DFT results

Task: estimate the r2SCAN meta-GGA result for AuSbS [P213].
Answer: interband ε2 (0.5 eV) 26, interband ε2 (0.75 eV) 25, interband ε2 (1 eV) 36, interband ε2 (1.25 eV) 25, interband ε2 (1.5 eV) 24 and interband ε2 (2 eV) 11

Task: estimate the r2SCAN meta-GGA result for LiSrGe2 [Pnma].
Answer: interband ε2 (3 eV) 13 and interband ε2 (5 eV) 7.5

Task: estimate the r2SCAN meta-GGA result for CaYPd4Ge2 [P-6m2].
Answer: interband ε2 (3 eV) 7.0 and interband ε2 (5 eV) 6.5

Task: estimate the r2SCAN meta-GGA result for Nb4RhPt3 [C2/m].
Answer: interband ε2 (3 eV) 16 and interband ε2 (5 eV) 14

Q: What does r2SCAN meta-GGA give for Ba2Cu6P5 [I4/mmm]?
A: The interband ε2 (3 eV) is 4.9 and the interband ε2 (5 eV) is 10.

Task: estimate the r2SCAN meta-GGA result for LaZr3 [P4/mmm].
Answer: interband ε2 (0.5 eV) 74, interband ε2 (0.75 eV) 46, interband ε2 (1 eV) 48, interband ε2 (1.25 eV) 49, interband ε2 (1.5 eV) 39 and interband ε2 (2 eV) 21

Q: What does r2SCAN meta-GGA give for BaPt3Al5 [Cmcm]?
A: The interband ε2 (0.5 eV) is 65, the interband ε2 (0.75 eV) is 47, the interband ε2 (1 eV) is 34, the interband ε2 (1.25 eV) is 25, the interband ε2 (1.5 eV) is 21 and the interband ε2 (2 eV) is 9.7.

Task: estimate the r2SCAN meta-GGA result for Hf3Re2Tl [P4/mmm].
Answer: interband ε2 (3 eV) 26 and interband ε2 (5 eV) 14

Q: What does r2SCAN meta-GGA give for Sc6Ir5Ag [Immm]?
A: The interband ε2 (0.5 eV) is 87, the interband ε2 (0.75 eV) is 85, the interband ε2 (1 eV) is 52, the interband ε2 (1.25 eV) is 37, the interband ε2 (1.5 eV) is 21 and the interband ε2 (2 eV) is 12.

Task: estimate the r2SCAN meta-GGA result for TaRh2Pt3 [Fddd].
Answer: interband ε2 (3 eV) 22 and interband ε2 (5 eV) 8.9

Task: estimate the r2SCAN meta-GGA result for MgAl4 [Immm].
Answer: interband ε2 (0.5 eV) 114, interband ε2 (0.75 eV) 83, interband ε2 (1 eV) 46, interband ε2 (1.25 eV) 41, interband ε2 (1.5 eV) 32 and interband ε2 (2 eV) 24

Task: estimate the r2SCAN meta-GGA result for V3Ru5 [Cmmm].
Answer: interband ε2 (0.5 eV) 77, interband ε2 (0.75 eV) 77, interband ε2 (1 eV) 57, interband ε2 (1.25 eV) 59, interband ε2 (1.5 eV) 53 and interband ε2 (2 eV) 54